Computed values

## pristine m-ZrO2(-111) surface, band of the rock of CH3 bonded to Si (mixed with the antisymmetric Si-C stretch of CH3 bonded to Si; the lower in wavenumber of 2 such; 2 modes per cell) at the reacting site after the step SiMe3(NMe2) → SiMe3* + NMe2*, 1.3 nm² cell
GGA-PBEsol results
remark: such values missed their lab check in r2SCAN+rVV10; the product may have lower forms
harmonic freq. (intensity-weighted avg.): 730 cm-1

## a-SiO2 surface at a coverage of 4.1 OH/nm², band of the O-H stretch of hydrogen-bonded OH bonded to Si (the lower in wavenumber of 2 such; one mode per cell) at the reacting site before the step O-H* + (O)2Hf(C5H5)(NMe2)* → (O)3Hf(C5H5)* + HNMe2 (earlier: HfCp(NMe2)3 binds at O-H and loses NMe2 as HNMe2, then the grafted group loses NMe2 as HNMe2 to another O-H), 1.5 nm² cell
rev-vdW-DF2 results
remark: one small patch, and a learned potential made the glass
mean length of the bonds involved in the stretch: 0.993 angstrom

## amorphous In-Zn-O with In:Zn = 5:1, O atom (bonded to 3 In; to 4 In without the defect; 3.05 Å from the defect) at an O vacancy (charge +2; the missing O was bonded to 1 In and 2 Zn; nearest metals In at 2.2 Å, Zn at 2.3 Å, Zn at 2.5 Å, In at 3.2 Å and In at 3.7 Å)
HSE06 on r2SCAN geometries results
remark: such values missed their lab check; a learned potential made the glass
¹⁷O QCC (C_Q): -4.16 MHz

## bare rutile SnO2(110), ordered monolayer of C6H6O (R-OH → RO* + H*, R = phenyl, H* on a surface anion), 4.66 molecules per nm², 2 per cell
rev-vdW-DF2 results
remark: sensitive to the slab's thickness
mean count of surface attachment bonds: 1 per molecule
average adsorbate–substrate bond length d(O–Sn): 2.13 angstrom

## gas-phase abstraction W((CH3)3CN)2(N(CH3)2)2 + OH → W((CH3)3CN)2(CH3NCH2)(N(CH3)2) + H2O
PW6B95-D3(BJ)//ωB97X-D3(BJ) results
remark: the same calculation in ωB97M-V missed its lab check on transition metals' reaction enthalpies
enthalpy change of the reaction at 298 K: -119.1 kJ/mol

## amorphous Ga-Zn-O with Ga:Zn = 5:1, O atom (bonded to 2 Ga and 1 Zn; 2.66 Å from the defect) at an O vacancy (charge +2; the missing O was bonded to 3 Ga; nearest metals Ga at 2.2 Å, Ga at 2.5 Å, Ga at 2.6 Å, Ga at 3.1 Å and Zn at 3.1 Å)
HSE06 on r2SCAN geometries results
remark: such values missed their lab check; a learned potential made the glass
¹⁷O QCC (C_Q): 5.49 MHz

## bixbyite yttria, Hf atom occupying an Y lattice site (Hf_Y), on the Y site with 6 O neighbours at a mean 2.28 Å, net spin 0 μB at charge +1 and 1 μB at charge 0, in a metastable form at charge +1
r2SCAN meta-GGA results
remark: the host also self-traps holes; such barriers missed their lab check, and real ones can be far lower
ΔEb for hole capture, q = 0 (classical, from potential energy curves along the configuration coordinate): 2.11 eV

## pristine bixbyite Sc2O3(111) surface, ligand transfer O* + SOCl2 → O-SOCl* + Cl*, which hands Cl to a top Sc atom (originally bonded to 5 O), 1.67 nm² cell
r2SCAN+rVV10 results
remark: the ligand ends on another atom
ZPE correction to the reaction energy (separated reactants → product): 0.04 eV

## Si0.5Ge0.5(100)(2×1) with one H on each dimer atom and 4.9 HCl per nm² adsorbed onto it, reaction HCl(g) → HCl(surface, split or whole), 1.23 nm² cell
rev-vdW-DF2//r2SCAN+rVV10 results
remark: r2SCAN+rVV10 missed its lab check on metals; a rebuilt layer, which a real surface needn't reach; one random arrangement of the alloy
integral reaction energy at this coverage, averaged from zero coverage: -0.83 eV
mean reaction energy between 3.3 nm⁻² and this coverage: -0.85 eV

## a shorted capacitor of wurtzite Al0.67Sc0.33N (0001) between Ti-ended TiN(111) electrodes, 8 cation planes thick, ordered alloy with zigzag chains of the rarer cation, rock-salt TiN strained to fit the film, abrupt single-domain model, with 1/3 N removed and 1/3 O added for each outermost cation at its top interface, polarized away from the top interface, planes counted from the interface that the polarization points away from
r2SCAN+rVV10 results
remark: not checked against measurements; the electrode is strained by up to 5.6%
avg. cation Bader charge, cation plane no. 1: 2.14 e
avg. cation Bader charge, cation plane no. 2: 2.23 e
avg. cation Bader charge, cation plane no. 3: 2.23 e
avg. cation Bader charge, cation plane no. 4: 2.23 e
avg. cation Bader charge, cation plane no. 5: 2.23 e
avg. cation Bader charge, cation plane no. 6: 2.23 e

## the transition state of the gas-phase ligand exchange SiF4 + TiCl4 → SiClF3 + TiCl3F, singlet path
ωB97X-D3(BJ) results
d(Si–F) of the breaking bond: 1.74 angstrom
Mayer bond order of the scissile silicon–fluorine bond: 0.73
d(Ti–Cl) of the breaking bond: 2.37 angstrom
Mayer bond order of the scissile titanium–chlorine bond: 0.69
d(Si–Cl) of the forming bond: 2.30 angstrom
Mayer bond order of the developing silicon–chlorine bond: 0.66

## amorphous Y2Si2O7, one H2O molecule, at one cell's bottleneck, centred 1.05 Å from the nearest atom of the undisturbed glass, closest contact H to O 1.55 Å
r2SCAN on r2SCAN+rVV10 geometries results
remark: not checked against measurements; a learned potential made the glass; bonds of the glass change; for the intact gas, which may also react with the glass; what the saddle joins is unconfirmed; the barrier is only a lower bound for its path; a lower path may be missing
permeation energy barrier ΔE_perm (top of the easiest pathway through the glass, with the free gas as zero): 1.48 eV
activation energy for diffusion, from the most stable site to the top of the easiest path through the glass: 2.34 eV

## diamond cubic Si (Fd-3m), Au on Si's site next to interstitial vanadium (V, which isn't a vacancy), charge +1, spin 1/2, about C2v symmetry, nucleus: Si with 3 Si at 2.33 to 2.36 Å and 1 Au at 2.40 Å, 4.65 Å from the atom with the most spin, mean of 2 alike
HSE06 hybrid DFT results
remark: the ground state is unsure; may be spin-contaminated; rough, as it's sensitive to the k-mesh; the isotropic part lacks core polarization
²⁹Si isotropic hyperfine coupling constant: 87.3 MHz
²⁹Si anisotropic HFCC A_aniso (A∥ = A_iso + 2A_aniso): 22.2 MHz

## copper (Fm-3m), Br in an interstitial position (Br_i), under 1 bar each of HBr and H2, if no compound forms
RPBE on rescaled r2SCAN geometries results
remark: not checked against measurements; the small cell strains the interstitial, raising its energy
log10 of the bromine solubility (atoms per host atom) at 100 °C: -79.5
log10 of the bromine solubility (atoms per host atom) at 400 °C: -45.7
log10 of the bromine solubility (atoms per host atom) at 800 °C: -29.9

## one N atom replacing one O atom in amorphous Ga-Zn oxide (Ga:Zn atomic ratio 1:1), at an O site originally bonded to Ga at 1.85 Å, Ga at 1.86 Å, Ga at 1.87 Å, Fermi level at the conduction band minimum, against ½N2 and ½O2
DD-PBE0 results
remark: a learned potential made the glass; not checked against measurements, and a related check on crystals missed; a single hole may be bound too weakly; one site in one model
defect formation energy E^f[X^q] for q = 0: 4.81 eV

## hydrogen interstitial (H_i) in amorphous In-Sn oxide with In:Sn = 9:1, mean over samples, Fermi level at the conduction band minimum, against ½H2
HSE06 (relaxed in HSE06) results
remark: a learned potential made the glass; not checked against measurements
formation energy at the most stable site in charge state +1: -1.57 eV
minimum formation energy across sites in the -1 charge state, excluding non-hydride configurations at -1: 1.29 eV